First-principles data

DFT-HSE06 gives LaRhPdAs2 (space group P4/nmm) a theoretical bandgap of 0.00 eV. DFT-r2SCAN predicts that Ni3ZnB2 (space group C2/m) has a C11 of 390 GPa, a C12 of 185 GPa, a C13 of 121 GPa, a C22 of 276 GPa, a C23 of 170 GPa and a C33 of 334 GPa. DFT-r2SCAN predicts that Ba2LaNbO6 (space group Fm-3m) has an energy separation between the two highest valence bands of 0.00 eV. r²SCAN+rVV10 gives monoclinic SnMgN (space group C2/m) a mean net atomic charge of Mg from Bader analysis of 1.68 e, a mean net atomic charge of Sn from Bader analysis of 0.41 e and a mean net atomic charge of N from Bader analysis of -2.10 e. DFT-r2SCAN predicts that hexagonal GaZnMo4C2 (space group P-6m2) has a reflectance at a wavelength of 450 nm of 46 %, a reflectance at a wavelength of 550 nm of 46 %, a reflectance at a wavelength of 633 nm of 51 % and a reflectance at a wavelength of 650 nm of 52 %. DFT-r2SCAN gives Ta5Mn (space group P4/mmm) a number of 5d electrons per tantalum atom in filled states of 4.0, a mean energy of the filled tantalum 5d states measured from the Fermi level of -1.97 eV, a number of 3d electrons per manganese atom in filled states of 5.9 and a mean energy of the filled manganese 3d states measured from the Fermi level of -1.60 eV. r²SCAN+rVV10 predicts that rhombohedral ordered K0.5Na0.5SnI3 (space group R3) has an energy above the ground-state hull of 37 meV/atom, a cohesive energy per atom of 2.68 eV/atom, a mass density of 4.23 g/cm^3 and a formation enthalpy with spin-orbit coupling of -0.895 eV/atom. DFT-r2SCAN predicts that cubic PuGe3 (space group Pm-3m) has a net magnetic moment μ of 0.00 μB/atom. r²SCAN+U predicts that tetragonal Mn(VO)2(PO4)2·4H2O (space group I4/m) has an energy above the ground-state hull of 0.0 meV/atom and a mass density of 2.82 g/cm^3. r²SCAN+rVV10 predicts that triclinic AuK2SbBr6 (space group P1) has an energy above the ground-state hull of 66 meV/atom, a cohesive energy per atom of 2.79 eV/atom, a mass density of 4.31 g/cm^3 and a formation enthalpy with spin-orbit coupling of -1.040 eV/atom. r²SCAN+rVV10 gives Sr4CeTh3P8 (space group R-3m) an average atomic basin volume of strontium from Bader analysis of 19.4 Å³, an average atomic basin volume of cerium from Bader analysis of 20.1 Å³, an average atomic basin volume of thorium from Bader analysis of 22.4 Å³ and an average atomic basin volume of phosphorus from Bader analysis of 33.8 Å³. DFT-r2SCAN predicts that orthorhombic SnAuMgSc (space group Pmmm) has a volume-normalised absorption cross-section of a small spherical particle in water over 400–700 nm of 16 μm²/μm³ and a volume-normalised absorption cross-section of a small spherical particle in water over 700–1350 nm of 6.6 μm²/μm³. r²SCAN+rVV10 gives tetragonal OsTl2Cl6 (space group I4/mmm) an effective hole mass parallel to the ab plane of 2.3 m_e. r²SCAN+rVV10 predicts that monoclinic C12H18O5 (space group Pc) has a hole effective mass m_h* at 13° from [001] of 3.0 m_e, a hole effective mass at 13 degrees from the direction perpendicular to the bc plane of 9.0 m_e and a hole effective mass along [010] of 31 m_e. r²SCAN+rVV10 shifted to the HSE06 gap gives triclinic C2H9N9O (space group P-1) an absorption threshold for vertical transitions at α = 1 μm⁻¹ of 5.60 eV, a theoretical blueshift of the absorption onset from the bandgap of 0.06 eV, an absorption threshold for vertical transitions at α = 10 μm⁻¹ of 5.68 eV, an absorption coefficient at 589 nm from direct transitions of 0.00 per μm and an ideal solar cell efficiency for a 0.5 μm thick absorber with direct absorption only of 0.0 %. r²SCAN+rVV10 gives wurtzite MgTe an effective hole mass parallel to the ab plane of 1.6 m_e and a hole effective mass along the c axis of 1.2 m_e.